Relaxed structures from a DFT study of a Ga vacancy near the interface of pseudomorphic Al0.25Ga0.75N on GaN(0001)

They can include metastable forms and reference structures, such as a clean host or a free molecule. Learned potentials proposed many of the starting structures, and made any amorphous part.

A periodic cell (Al20Ga139N160, charge +1, net moment 4 μB), relaxed in HSE06:
319
Lattice="12.7344 0 0 0 11.0283 0 0 0 25.7721" pbc="T T T"
N 3.189 1.845 0.648
N 9.543 1.845 0.648
N -0.001 1.839 0.718
N 6.366 1.843 0.704
N 1.596 4.596 0.694
N 4.777 4.596 0.706
N 7.955 4.596 0.706
N 11.136 4.596 0.694
N 12.733 7.348 0.663
N 3.184 7.354 0.705
N 6.366 7.356 0.662
N 9.548 7.354 0.705
N 1.591 10.099 0.692
N 4.771 10.111 0.707
N 7.961 10.111 0.707
N 11.141 10.098 0.692
Ga 1.603 0.917 1.267
Ga 4.772 0.924 1.32
Ga 7.96 0.924 1.321
Ga 11.129 0.917 1.267
Ga 3.186 3.673 1.318
Ga 6.366 3.678 1.336
Ga 9.546 3.673 1.318
Ga 12.733 3.682 1.284
Ga 1.589 6.436 1.321
Ga 4.781 6.438 1.324
Ga 7.951 6.438 1.324
Ga 11.142 6.436 1.321
Ga 3.184 9.189 1.334
Ga 6.366 9.187 1.325
Ga 9.547 9.189 1.334
Ga 12.733 9.181 1.317
N 1.812 0.794 3.202
N 10.92 0.794 3.202
N 12.733 3.927 3.215
N 4.781 0.921 3.285
N 7.95 0.922 3.285
N 3.191 3.68 3.287
N 6.366 3.677 3.294
N 9.54 3.68 3.287
N 1.596 6.443 3.287
N 4.781 6.436 3.286
N 7.951 6.436 3.286
N 11.135 6.443 3.287
N -0.001 9.178 3.287
N 3.19 9.184 3.293
N 6.366 9.192 3.287
N 9.542 9.185 3.293
Ga 6.366 1.844 3.928
Ga 4.786 4.605 3.928
Ga 7.945 4.605 3.928
Ga 12.733 7.339 3.932
Ga 3.197 7.35 3.928
Ga 6.366 7.358 3.929
Ga 9.536 7.351 3.928
Ga 4.779 10.112 3.926
Ga 7.953 10.112 3.926
Ga 3.229 1.872 3.954
Ga 9.503 1.872 3.954
Ga 1.645 4.619 3.952
Ga 11.087 4.619 3.952
Ga 1.586 10.053 3.95
Ga 11.146 10.053 3.95
N 3.19 1.845 5.892
N 6.366 1.842 5.883
N 9.542 1.845 5.892
N 1.599 4.602 5.891
N 4.774 4.596 5.885
N 7.958 4.596 5.885
N 11.132 4.602 5.891
N -0.001 7.353 5.887
N 3.186 7.352 5.883
N 6.366 7.354 5.885
N 9.545 7.352 5.883
N 1.591 10.101 5.89
N 4.775 10.113 5.883
N 7.957 10.113 5.883
N 11.141 10.101 5.89
N 12.733 1.84 6.153
Ga 1.642 0.89 6.543
Ga 4.786 0.917 6.532
Ga 7.946 0.917 6.532
Ga 11.089 0.89 6.542
Ga 3.19 3.682 6.543
Ga 6.366 3.679 6.53
Ga 9.542 3.682 6.543
Ga 12.733 3.739 6.544
Ga 1.596 6.446 6.533
Ga 4.778 6.434 6.528
Ga 7.954 6.434 6.528
Ga 11.135 6.446 6.533
Ga 3.194 9.184 6.531
Ga 6.366 9.191 6.526
Ga 9.537 9.184 6.531
Ga 12.733 9.186 6.542
N 1.598 0.915 8.491
N 4.776 0.921 8.48
N 7.956 0.921 8.48
N 11.133 0.915 8.49
N 3.183 3.678 8.487
N 6.366 3.678 8.482
N 9.549 3.678 8.486
N 12.733 3.688 8.494
N 1.592 6.436 8.481
N 4.774 6.434 8.479
N 7.957 6.434 8.479
N 11.14 6.436 8.481
N 3.184 9.191 8.482
N 6.366 9.192 8.477
N 9.548 9.191 8.482
N 12.733 9.191 8.486
Ga 3.19 1.841 9.13
Ga 6.366 1.84 9.126
Ga 9.542 1.841 9.129
Ga 12.733 1.838 9.122
Ga 1.597 4.602 9.133
Ga 4.776 4.599 9.126
Ga 7.955 4.599 9.126
Ga 11.134 4.602 9.133
Ga -0.001 7.351 9.126
Ga 3.186 7.352 9.126
Ga 6.366 7.355 9.12
Ga 9.546 7.352 9.126
Ga 1.592 10.104 9.132
Ga 4.777 10.111 9.124
Ga 7.954 10.111 9.124
Ga 11.14 10.104 9.132
N -0.001 1.837 11.072
N 3.183 1.84 11.074
N 6.366 1.837 11.076
N 9.549 1.84 11.074
N 1.594 4.599 11.08
N 4.772 4.598 11.076
N 7.96 4.598 11.076
N 11.138 4.599 11.08
N -0.001 7.353 11.072
N 3.183 7.351 11.076
N 6.366 7.354 11.069
N 9.549 7.351 11.076
N 1.589 10.111 11.079
N 4.777 10.112 11.075
N 7.955 10.112 11.075
N 11.144 10.111 11.079
Ga 1.592 0.922 11.719
Ga 4.773 0.921 11.72
Ga 7.958 0.921 11.72
Ga 11.139 0.922 11.719
Ga 3.184 3.676 11.721
Ga 6.366 3.678 11.708
Ga 9.548 3.676 11.721
Ga 12.733 3.677 11.707
Ga 1.589 6.437 11.721
Ga 4.777 6.436 11.719
Ga 7.955 6.436 11.719
Ga 11.143 6.437 11.721
Ga 3.184 9.191 11.709
Ga 6.366 9.189 11.718
Ga 9.548 9.191 11.709
Ga 12.733 9.188 11.722
N 1.62 0.938 13.674
N 4.744 0.937 13.675
N 7.988 0.938 13.675
N 11.112 0.938 13.674
N 3.182 3.643 13.676
N 9.549 3.643 13.676
N 6.366 3.677 13.651
N 12.733 3.677 13.651
N 1.56 6.452 13.676
N 4.804 6.452 13.674
N 7.928 6.452 13.674
N 11.171 6.452 13.676
N 3.182 9.191 13.652
N 6.366 9.157 13.674
N 9.549 9.191 13.652
N 12.733 9.157 13.676
Ga -0.001 1.841 14.294
Al 3.182 1.839 14.279
Ga 6.366 1.841 14.294
Al 9.55 1.839 14.279
Ga 1.589 4.595 14.294
Ga 4.776 4.596 14.294
Ga 7.956 4.596 14.294
Ga 11.143 4.595 14.294
Al -0.001 7.354 14.28
Ga 3.183 7.355 14.294
Al 6.366 7.354 14.279
Ga 9.549 7.355 14.294
Ga 1.592 10.11 14.294
Ga 4.773 10.109 14.294
Ga 7.959 10.11 14.294
Ga 11.139 10.11 14.294
N 3.182 1.839 16.172
N 9.55 1.839 16.172
N -0.001 1.874 16.247
N 6.366 1.874 16.247
N 1.56 4.579 16.247
N 4.804 4.579 16.247
N 7.928 4.579 16.247
N 11.172 4.579 16.247
N -0.001 7.354 16.173
N 3.183 7.388 16.247
N 6.366 7.354 16.171
N 9.55 7.388 16.247
N 1.621 10.093 16.247
N 4.744 10.093 16.247
N 7.988 10.093 16.247
N 11.111 10.093 16.247
Ga 1.598 0.924 16.85
Ga 4.767 0.924 16.849
Ga 7.965 0.924 16.849
Ga 11.134 0.924 16.85
Ga 3.182 3.669 16.849
Al 6.366 3.677 16.845
Ga 9.549 3.669 16.849
Al 12.733 3.677 16.846
Ga 1.584 6.438 16.849
Ga 4.782 6.439 16.849
Ga 7.95 6.439 16.849
Ga 11.148 6.439 16.849
Al 3.182 9.191 16.845
Ga 6.366 9.183 16.849
Al 9.549 9.191 16.845
Ga 12.733 9.183 16.849
N 6.366 3.677 18.736
N 12.733 3.677 18.738
N 3.182 9.191 18.737
N 9.549 9.191 18.737
N 1.623 0.939 18.807
N 4.742 0.939 18.806
N 7.99 0.939 18.806
N 11.109 0.939 18.807
N 3.182 3.64 18.806
N 9.549 3.64 18.806
N 1.558 6.452 18.805
N 4.807 6.453 18.805
N 7.925 6.453 18.805
N 11.173 6.453 18.806
N 6.366 9.154 18.805
N 12.733 9.154 18.806
Ga -0.001 1.847 19.406
Al 3.183 1.839 19.405
Ga 6.366 1.847 19.405
Al 9.549 1.839 19.405
Ga 1.584 4.592 19.406
Ga 4.781 4.593 19.405
Ga 7.95 4.593 19.405
Ga 11.148 4.593 19.406
Al -0.001 7.353 19.404
Ga 3.183 7.361 19.405
Al 6.366 7.354 19.406
Ga 9.549 7.361 19.405
Ga 1.598 10.106 19.406
Ga 4.768 10.106 19.405
Ga 7.964 10.106 19.405
Ga 11.134 10.106 19.406
N 3.183 1.838 21.297
N 9.549 1.838 21.297
N -0.001 7.352 21.294
N 6.366 7.354 21.297
N -0.001 1.876 21.369
N 6.366 1.877 21.364
N 1.558 4.578 21.366
N 4.808 4.578 21.364
N 7.924 4.578 21.364
N 11.174 4.578 21.366
N 3.183 7.39 21.365
N 9.549 7.39 21.365
N 1.623 10.091 21.367
N 4.743 10.091 21.365
N 7.989 10.091 21.365
N 11.108 10.091 21.367
Ga 1.599 0.924 21.961
Ga 4.769 0.923 21.961
Ga 7.963 0.923 21.961
Ga 11.133 0.923 21.961
Ga 3.185 3.67 21.958
Al 6.366 3.677 21.964
Ga 9.547 3.67 21.958
Al 12.733 3.678 21.963
Ga 1.584 6.44 21.96
Ga 4.782 6.439 21.963
Ga 7.949 6.438 21.963
Ga 11.148 6.44 21.961
Al 3.185 9.19 21.963
Ga 6.366 9.182 21.964
Al 9.547 9.19 21.963
Ga 12.733 9.181 21.958
N 1.625 0.939 23.927
N 4.742 0.938 23.921
N 7.989 0.938 23.921
N 11.106 0.938 23.927
N 3.186 3.639 23.918
N 9.546 3.639 23.918
N 6.366 3.677 23.861
N 12.733 3.677 23.865
N 1.557 6.456 23.922
N 4.809 6.454 23.924
N 7.922 6.454 23.924
N 11.175 6.456 23.922
N 12.733 9.147 23.918
N 3.186 9.189 23.859
N 6.366 9.152 23.925
N 9.546 9.189 23.859
Al 3.189 1.842 24.518
Ga 6.366 1.844 24.517
Al 9.542 1.842 24.518
Ga 12.733 1.843 24.503
Ga 1.594 4.597 24.508
Ga 4.78 4.595 24.519
Ga 7.951 4.595 24.519
Ga 11.138 4.597 24.508
Al -0.001 7.35 24.528
Ga 3.185 7.357 24.518
Al 6.366 7.354 24.53
Ga 9.547 7.357 24.518
Ga 1.596 10.098 24.507
Ga 4.771 10.108 24.519
Ga 7.961 10.108 24.519
Ga 11.136 10.098 24.507

A periodic cell (Al20Ga139N160, net moment 3 μB), relaxed in HSE06:
319
Lattice="12.7344 0 0 0 11.0283 0 0 0 25.7721" pbc="T T T"
N -0.001 1.839 0.708
N 3.186 1.844 0.653
N 6.366 1.842 0.709
N 9.546 1.844 0.653
N 1.593 4.593 0.699
N 4.777 4.596 0.709
N 7.955 4.596 0.709
N 11.139 4.593 0.699
N -0.001 7.348 0.666
N 3.182 7.355 0.709
N 6.366 7.356 0.666
N 9.55 7.355 0.709
N 1.59 10.102 0.698
N 4.77 10.111 0.711
N 7.962 10.111 0.711
N 11.142 10.102 0.698
Ga 1.593 0.923 1.297
Ga 4.768 0.925 1.334
Ga 7.964 0.925 1.334
Ga 11.139 0.923 1.296
Ga 3.184 3.672 1.331
Ga 6.366 3.678 1.346
Ga 9.548 3.672 1.331
Ga 12.733 3.67 1.315
Ga 1.587 6.433 1.335
Ga 4.78 6.439 1.334
Ga 7.952 6.438 1.334
Ga 11.145 6.432 1.335
Ga 3.18 9.191 1.348
Ga 6.366 9.189 1.335
Ga 9.552 9.191 1.347
Ga 12.733 9.181 1.331
N 1.784 0.81 3.219
N 10.947 0.809 3.218
N 12.733 3.89 3.233
N 4.779 0.925 3.292
N 7.953 0.925 3.292
N 3.192 3.68 3.29
N 6.366 3.678 3.299
N 9.54 3.68 3.29
N 1.597 6.439 3.293
N 4.78 6.437 3.291
N 7.952 6.437 3.291
N 11.135 6.438 3.293
N 3.186 9.185 3.3
N 6.366 9.194 3.292
N 9.546 9.185 3.3
N 12.733 9.176 3.29
Ga 6.366 1.842 3.936
Ga 4.782 4.603 3.934
Ga 7.95 4.603 3.935
Ga -0.001 7.338 3.938
Ga 3.19 7.351 3.936
Ga 6.366 7.359 3.935
Ga 9.541 7.351 3.936
Ga 4.774 10.115 3.932
Ga 7.958 10.115 3.932
Ga 3.206 1.868 3.961
Ga 9.525 1.868 3.961
Ga 1.628 4.602 3.959
Ga 11.103 4.601 3.959
Ga 1.577 10.074 3.958
Ga 11.154 10.073 3.958
N 3.191 1.844 5.897
N 6.366 1.84 5.89
N 9.542 1.844 5.897
N 1.599 4.602 5.896
N 4.775 4.598 5.889
N 7.957 4.598 5.889
N 11.133 4.602 5.896
N -0.001 7.352 5.891
N 3.185 7.354 5.89
N 6.366 7.355 5.889
N 9.547 7.354 5.89
N 1.591 10.102 5.895
N 4.775 10.112 5.888
N 7.957 10.112 5.888
N 11.141 10.102 5.895
N -0.001 1.841 5.984
Ga 1.576 0.929 6.498
Ga 4.776 0.92 6.531
Ga 7.956 0.92 6.531
Ga 11.156 0.929 6.498
Ga 3.184 3.679 6.537
Ga 6.366 3.678 6.529
Ga 9.548 3.679 6.538
Ga 12.733 3.662 6.499
Ga 1.592 6.437 6.532
Ga 4.775 6.435 6.528
Ga 7.957 6.435 6.529
Ga 11.14 6.437 6.532
Ga 3.185 9.192 6.53
Ga 6.366 9.194 6.526
Ga 9.546 9.192 6.53
Ga 12.733 9.191 6.537
N 1.599 0.915 8.478
N 4.777 0.92 8.484
N 7.955 0.92 8.484
N 11.132 0.915 8.478
N 3.184 3.679 8.487
N 6.366 3.678 8.485
N 9.547 3.679 8.487
N 12.733 3.689 8.481
N 1.592 6.438 8.484
N 4.775 6.434 8.483
N 7.957 6.434 8.483
N 11.139 6.438 8.484
N 3.185 9.19 8.486
N 6.366 9.192 8.481
N 9.547 9.19 8.486
N 12.733 9.191 8.486
Ga 3.18 1.837 9.115
Ga 6.366 1.839 9.121
Ga 9.552 1.837 9.115
Ga 12.733 1.839 9.09
Ga 1.588 4.597 9.117
Ga 4.773 4.598 9.121
Ga 7.958 4.598 9.122
Ga 11.143 4.597 9.117
Ga -0.001 7.354 9.119
Ga 3.183 7.353 9.121
Ga 6.366 7.354 9.117
Ga 9.549 7.353 9.121
Ga 1.591 10.115 9.117
Ga 4.776 10.112 9.12
Ga 7.956 10.112 9.12
Ga 11.141 10.115 9.117
N -0.001 1.837 11.062
N 3.184 1.84 11.07
N 6.366 1.837 11.077
N 9.549 1.84 11.07
N 1.594 4.599 11.076
N 4.773 4.599 11.077
N 7.959 4.599 11.077
N 11.138 4.599 11.076
N -0.001 7.353 11.072
N 3.183 7.351 11.077
N 6.366 7.354 11.071
N 9.549 7.351 11.077
N 1.589 10.111 11.075
N 4.777 10.112 11.076
N 7.955 10.112 11.076
N 11.143 10.111 11.075
Ga 1.589 0.923 11.706
Ga 4.771 0.922 11.713
Ga 7.96 0.922 11.713
Ga 11.142 0.923 11.706
Ga 3.182 3.675 11.711
Ga 6.366 3.678 11.703
Ga 9.55 3.675 11.711
Ga 12.733 3.674 11.694
Ga 1.589 6.435 11.713
Ga 4.776 6.436 11.713
Ga 7.955 6.436 11.713
Ga 11.143 6.435 11.713
Ga 3.182 9.192 11.701
Ga 6.366 9.19 11.713
Ga 9.55 9.192 11.701
Ga 12.733 9.19 11.711
N 12.733 3.677 13.646
N 3.182 9.192 13.65
N 9.549 9.192 13.65
N 1.62 0.938 13.67
N 4.744 0.938 13.674
N 7.988 0.938 13.674
N 11.112 0.938 13.67
N 3.182 3.643 13.673
N 9.549 3.643 13.673
N 6.366 3.677 13.651
N 1.561 6.452 13.674
N 4.804 6.452 13.674
N 7.927 6.452 13.674
N 11.171 6.452 13.674
N 6.366 9.157 13.674
N 12.733 9.157 13.673
Al 3.182 1.839 14.273
Ga 6.366 1.841 14.288
Al 9.55 1.839 14.273
Ga 12.733 1.841 14.285
Ga 1.588 4.595 14.286
Ga 4.775 4.596 14.288
Ga 7.957 4.595 14.288
Ga 11.144 4.595 14.286
Al -0.001 7.354 14.274
Ga 3.182 7.355 14.288
Al 6.366 7.354 14.275
Ga 9.55 7.355 14.288
Ga 1.592 10.111 14.286
Ga 4.772 10.11 14.288
Ga 7.959 10.11 14.288
Ga 11.14 10.111 14.286
N 3.182 1.839 16.169
N 9.55 1.839 16.169
N -0.001 1.874 16.243
N 6.366 1.874 16.245
N 1.56 4.578 16.244
N 4.804 4.579 16.245
N 7.928 4.579 16.245
N 11.172 4.579 16.244
N -0.001 7.354 16.169
N 3.183 7.388 16.245
N 6.366 7.354 16.17
N 9.55 7.388 16.245
N 1.621 10.093 16.244
N 4.744 10.093 16.245
N 7.988 10.093 16.245
N 11.111 10.093 16.244
Ga 1.597 0.924 16.845
Ga 4.767 0.924 16.846
Ga 7.965 0.924 16.846
Ga 11.134 0.924 16.845
Ga 3.182 3.669 16.845
Al 6.366 3.677 16.842
Ga 9.55 3.669 16.845
Al 12.733 3.677 16.841
Ga 1.583 6.438 16.845
Ga 4.781 6.439 16.846
Ga 7.95 6.439 16.846
Ga 11.148 6.438 16.845
Al 3.182 9.191 16.842
Ga 6.366 9.183 16.846
Al 9.55 9.191 16.842
Ga 12.733 9.184 16.845
N 6.366 3.677 18.735
N 12.733 3.677 18.735
N 3.182 9.191 18.735
N 9.549 9.191 18.735
N 1.623 0.939 18.804
N 4.742 0.939 18.804
N 7.99 0.939 18.804
N 11.109 0.939 18.804
N 3.182 3.64 18.804
N 9.549 3.64 18.804
N 1.558 6.453 18.803
N 4.807 6.453 18.804
N 7.925 6.453 18.804
N 11.173 6.453 18.803
N 6.366 9.154 18.804
N 12.733 9.154 18.803
Al 3.183 1.839 19.404
Ga 6.366 1.847 19.405
Al 9.549 1.839 19.404
Ga 12.733 1.847 19.405
Ga 1.584 4.592 19.405
Ga 4.781 4.593 19.406
Ga 7.95 4.593 19.406
Ga 11.148 4.592 19.405
Al -0.001 7.353 19.404
Ga 3.183 7.361 19.406
Al 6.366 7.353 19.406
Ga 9.549 7.361 19.406
Ga 1.597 10.106 19.405
Ga 4.768 10.106 19.406
Ga 7.964 10.106 19.406
Ga 11.134 10.106 19.405
N 3.183 1.839 21.295
N 9.549 1.839 21.295
N -0.001 7.352 21.293
N 6.366 7.354 21.297
N -0.001 1.876 21.365
N 6.366 1.877 21.364
N 1.558 4.577 21.364
N 4.807 4.578 21.364
N 7.925 4.578 21.364
N 11.174 4.578 21.364
N 3.183 7.39 21.364
N 9.549 7.39 21.364
N 1.623 10.091 21.365
N 4.742 10.091 21.365
N 7.989 10.091 21.365
N 11.108 10.091 21.365
Ga 1.599 0.923 21.964
Ga 4.768 0.923 21.966
Ga 7.964 0.924 21.966
Ga 11.133 0.923 21.964
Ga 3.184 3.669 21.963
Al 6.366 3.677 21.968
Ga 9.548 3.669 21.963
Al 12.733 3.678 21.966
Ga 1.583 6.439 21.966
Ga 4.782 6.439 21.968
Ga 7.95 6.439 21.968
Ga 11.148 6.439 21.966
Al 3.184 9.19 21.967
Ga 6.366 9.183 21.969
Al 9.548 9.19 21.967
Ga 12.733 9.181 21.963
N 1.625 0.939 23.924
N 4.741 0.939 23.923
N 7.99 0.939 23.923
N 11.106 0.938 23.924
N 3.185 3.639 23.92
N 9.547 3.639 23.92
N 6.366 3.677 23.863
N 12.733 3.677 23.862
N 1.557 6.455 23.923
N 4.809 6.454 23.926
N 7.923 6.454 23.926
N 11.175 6.455 23.923
N 12.733 9.147 23.92
N 3.185 9.19 23.861
N 6.366 9.152 23.927
N 9.547 9.19 23.861
Ga -0.001 1.843 24.512
Al 3.186 1.841 24.528
Ga 6.366 1.844 24.527
Al 9.546 1.841 24.528
Ga 1.59 4.595 24.519
Ga 4.779 4.594 24.527
Ga 7.952 4.594 24.527
Ga 11.141 4.595 24.519
Al -0.001 7.35 24.536
Ga 3.183 7.358 24.528
Al 6.366 7.354 24.538
Ga 9.549 7.358 24.528
Ga 1.595 10.102 24.518
Ga 4.77 10.108 24.529
Ga 7.962 10.108 24.529
Ga 11.137 10.101 24.518

A periodic cell (Al20Ga139N160, net moment 1 μB), relaxed in HSE06:
319
Lattice="12.7344 0 0 0 11.0283 0 0 0 25.7721" pbc="T T T"
N -0.001 1.837 0.705
N 3.178 1.841 0.661
N 6.363 1.84 0.711
N 9.543 1.842 0.654
N 1.595 4.593 0.698
N 4.777 4.595 0.711
N 7.955 4.595 0.711
N 11.138 4.593 0.7
N -0.001 7.346 0.667
N 3.183 7.355 0.712
N 6.366 7.354 0.668
N 9.55 7.353 0.711
N 1.587 10.107 0.705
N 4.769 10.11 0.714
N 7.96 10.109 0.713
N 11.141 10.099 0.697
Ga 4.758 0.925 1.342
Ga 7.96 0.924 1.331
Ga 11.144 0.922 1.284
Ga 0.002 3.663 1.301
Ga 3.184 3.663 1.333
Ga 6.364 3.675 1.345
Ga 9.548 3.67 1.325
Ga 1.589 6.431 1.332
Ga 4.777 6.437 1.335
Ga 7.951 6.437 1.332
Ga 11.147 6.433 1.331
Ga 0.004 9.184 1.332
Ga 6.362 9.188 1.336
Ga 9.552 9.191 1.344
Ga 1.592 0.922 1.396
Ga 3.174 9.196 1.355
N 10.93 0.8 3.208
N 12.733 3.91 3.222
N 1.643 0.889 3.281
N 4.784 0.925 3.297
N 7.955 0.922 3.293
N 3.197 3.672 3.292
N 6.37 3.676 3.3
N 9.541 3.68 3.292
N 1.599 6.434 3.293
N 4.782 6.429 3.294
N 7.954 6.435 3.292
N 11.14 6.439 3.294
N 0.006 9.174 3.292
N 3.186 9.177 3.305
N 6.367 9.19 3.295
N 9.546 9.183 3.301
Ga 3.14 1.82 3.921
Ga 6.356 1.838 3.929
Ga 1.644 4.598 3.945
Ga 4.779 4.591 3.929
Ga 7.947 4.602 3.931
Ga 0.01 7.346 3.932
Ga 9.542 7.35 3.929
Ga 3.193 7.356 3.928
Ga 6.364 7.356 3.931
Ga 4.767 10.116 3.922
Ga 7.956 10.111 3.927
Ga 11.163 10.063 3.943
Ga 1.585 10.153 3.917
Ga 9.514 1.869 3.954
Ga 11.097 4.61 3.952
N 3.195 1.84 5.891
N 6.37 1.84 5.889
N 9.543 1.843 5.896
N 1.602 4.598 5.892
N 4.778 4.593 5.89
N 7.961 4.595 5.89
N 11.134 4.6 5.895
N 0.002 7.349 5.891
N 3.19 7.347 5.889
N 9.548 7.35 5.888
N 6.369 7.351 5.889
N 1.596 10.097 5.889
N 4.778 10.109 5.886
N 7.96 10.11 5.888
N 11.144 10.098 5.89
N 12.731 1.84 6.16
Ga 1.64 0.89 6.517
Ga 4.78 0.918 6.52
Ga 7.948 0.916 6.528
Ga 11.096 0.888 6.534
Ga 0.003 3.732 6.536
Ga 3.191 3.669 6.53
Ga 6.367 3.675 6.527
Ga 9.546 3.679 6.54
Ga 1.6 6.44 6.527
Ga 4.778 6.43 6.524
Ga 7.956 6.432 6.526
Ga 11.14 6.444 6.529
Ga 0.01 9.188 6.528
Ga 3.189 9.185 6.518
Ga 6.365 9.19 6.521
Ga 9.544 9.183 6.526
N 1.6 0.913 8.486
N 4.779 0.918 8.48
N 7.959 0.918 8.483
N 11.134 0.912 8.491
N 0 3.686 8.494
N 3.185 3.676 8.485
N 6.369 3.675 8.485
N 9.551 3.676 8.489
N 1.594 6.433 8.482
N 4.777 6.431 8.482
N 7.96 6.432 8.482
N 11.142 6.434 8.483
N 0.001 9.188 8.484
N 3.187 9.188 8.482
N 6.369 9.189 8.479
N 9.55 9.188 8.483
Ga 0.003 1.834 9.111
Ga 3.189 1.837 9.118
Ga 6.366 1.836 9.12
Ga 9.546 1.838 9.125
Ga 1.601 4.599 9.125
Ga 4.777 4.596 9.12
Ga 7.958 4.596 9.123
Ga 11.138 4.599 9.128
Ga 9.549 7.35 9.121
Ga 0.002 7.35 9.118
Ga 3.187 7.351 9.118
Ga 6.367 7.352 9.116
Ga 1.595 10.104 9.12
Ga 4.778 10.109 9.116
Ga 7.957 10.108 9.119
Ga 11.144 10.101 9.125
N 0 1.834 11.07
N 3.185 1.837 11.071
N 6.368 1.834 11.076
N 9.55 1.838 11.075
N 1.596 4.596 11.079
N 4.774 4.596 11.076
N 7.961 4.596 11.078
N 11.14 4.596 11.08
N 3.185 7.348 11.075
N 9.551 7.349 11.076
N 0.001 7.35 11.071
N 6.368 7.352 11.069
N 1.59 10.108 11.076
N 4.779 10.11 11.074
N 7.957 10.11 11.075
N 11.145 10.108 11.078
Ga 1.594 0.919 11.711
Ga 4.774 0.918 11.714
Ga 7.96 0.918 11.716
Ga 11.142 0.919 11.713
Ga 0.001 3.674 11.702
Ga 3.185 3.672 11.715
Ga 6.367 3.675 11.704
Ga 9.55 3.674 11.718
Ga 1.591 6.434 11.716
Ga 4.778 6.434 11.714
Ga 7.957 6.434 11.715
Ga 11.145 6.435 11.717
Ga 0.001 9.186 11.715
Ga 3.185 9.189 11.702
Ga 6.367 9.187 11.713
Ga 9.55 9.189 11.704
N 0 3.675 13.649
N 3.184 9.189 13.649
N 1.621 0.936 13.672
N 4.745 0.935 13.673
N 7.989 0.935 13.674
N 11.113 0.935 13.673
N 3.184 3.64 13.674
N 9.55 3.641 13.675
N 6.367 3.675 13.65
N 1.562 6.45 13.674
N 4.806 6.45 13.673
N 7.929 6.45 13.674
N 11.172 6.45 13.675
N 0 9.154 13.674
N 6.367 9.155 13.673
N 9.55 9.189 13.651
Ga 0 1.839 14.29
Al 3.183 1.837 14.276
Ga 6.367 1.839 14.291
Al 9.551 1.837 14.277
Ga 1.59 4.593 14.29
Ga 4.777 4.594 14.291
Ga 7.957 4.594 14.292
Ga 11.144 4.593 14.291
Al 0 7.351 14.277
Ga 3.184 7.353 14.29
Al 6.367 7.352 14.277
Ga 9.55 7.353 14.292
Ga 1.594 10.108 14.29
Ga 4.774 10.107 14.29
Ga 7.96 10.107 14.291
Ga 11.141 10.107 14.29
N 3.183 1.837 16.17
N 9.55 1.837 16.171
N -0.001 1.872 16.245
N 6.366 1.872 16.246
N 1.561 4.577 16.245
N 4.805 4.577 16.246
N 7.928 4.577 16.246
N 11.172 4.577 16.246
N -0.001 7.351 16.171
N 3.183 7.386 16.245
N 6.367 7.352 16.17
N 9.55 7.386 16.246
N 1.622 10.091 16.245
N 4.745 10.091 16.245
N 7.988 10.091 16.246
N 11.111 10.091 16.245
Ga 1.598 0.922 16.849
Ga 4.767 0.922 16.849
Ga 7.965 0.922 16.85
Ga 11.134 0.922 16.849
Al -0.001 3.675 16.845
Ga 3.183 3.667 16.849
Al 6.366 3.675 16.845
Ga 9.55 3.667 16.85
Ga 1.584 6.436 16.849
Ga 4.782 6.437 16.85
Ga 7.95 6.437 16.85
Ga 11.149 6.437 16.849
Ga -0.001 9.181 16.849
Al 3.183 9.19 16.845
Ga 6.366 9.181 16.85
Al 9.55 9.19 16.846
N 6.365 3.675 18.736
N 12.733 3.676 18.736
N 3.182 9.19 18.735
N 9.549 9.19 18.737
N 1.623 0.937 18.804
N 4.742 0.937 18.804
N 7.99 0.937 18.805
N 11.108 0.937 18.805
N 3.182 3.638 18.804
N 9.549 3.638 18.806
N 1.558 6.451 18.805
N 4.807 6.452 18.805
N 7.925 6.451 18.805
N 11.173 6.451 18.805
N 6.365 9.152 18.805
N 12.733 9.152 18.804
Ga -0.001 1.845 19.409
Al 3.183 1.837 19.407
Ga 6.365 1.845 19.41
Al 9.549 1.837 19.408
Ga 1.584 4.591 19.409
Ga 4.781 4.591 19.41
Ga 7.95 4.591 19.409
Ga 11.148 4.591 19.409
Al -0.001 7.351 19.407
Ga 3.183 7.36 19.41
Al 6.365 7.352 19.41
Ga 9.549 7.359 19.409
Ga 1.598 10.104 19.409
Ga 4.767 10.105 19.41
Ga 7.964 10.104 19.41
Ga 11.134 10.104 19.409
N 3.182 1.837 21.295
N 9.548 1.837 21.297
N 6.365 7.352 21.299
N 12.733 7.351 21.295
N 6.364 1.875 21.366
N 12.732 1.875 21.365
N 1.558 4.576 21.366
N 4.806 4.577 21.366
N 7.923 4.577 21.366
N 11.173 4.576 21.366
N 3.183 7.39 21.366
N 9.548 7.388 21.366
N 1.623 10.09 21.364
N 4.741 10.09 21.366
N 7.988 10.09 21.366
N 11.108 10.089 21.366
Ga 1.599 0.922 21.968
Ga 4.765 0.923 21.972
Ga 7.962 0.922 21.969
Ga 11.133 0.922 21.968
Ga 3.183 3.666 21.969
Al 6.364 3.676 21.972
Ga 9.547 3.668 21.966
Al 12.733 3.675 21.97
Ga 1.583 6.438 21.969
Ga 4.781 6.437 21.972
Ga 7.949 6.437 21.971
Ga 11.149 6.438 21.969
Ga 0 9.18 21.968
Al 3.182 9.19 21.973
Ga 6.364 9.181 21.973
Al 9.547 9.189 21.97
N 1.624 0.938 23.921
N 4.737 0.938 23.926
N 7.988 0.938 23.925
N 11.105 0.937 23.925
N 3.184 3.635 23.922
N 9.546 3.638 23.921
N 6.364 3.675 23.865
N 12.733 3.676 23.863
N 1.557 6.454 23.924
N 4.807 6.453 23.928
N 7.922 6.453 23.928
N 11.175 6.454 23.925
N 0 9.148 23.922
N 3.182 9.191 23.864
N 6.364 9.151 23.929
N 9.546 9.188 23.862
Ga 0.003 1.839 24.521
Al 3.179 1.837 24.543
Ga 6.361 1.842 24.531
Al 9.545 1.839 24.528
Ga 1.591 4.594 24.52
Ga 4.777 4.592 24.53
Ga 7.951 4.592 24.528
Ga 11.142 4.593 24.519
Al 0 7.351 24.538
Ga 3.182 7.36 24.532
Al 6.364 7.353 24.54
Ga 9.548 7.356 24.529
Ga 1.594 10.108 24.534
Ga 4.766 10.108 24.534
Ga 7.96 10.107 24.53
Ga 11.137 10.1 24.519
